Computed values

Within LDA, Y4SiO8 (C2/m, No. 12) (remark: doubtful: it includes the strain energy of another functional's geometry) is found to have a formation energy of -3.68 eV per atom.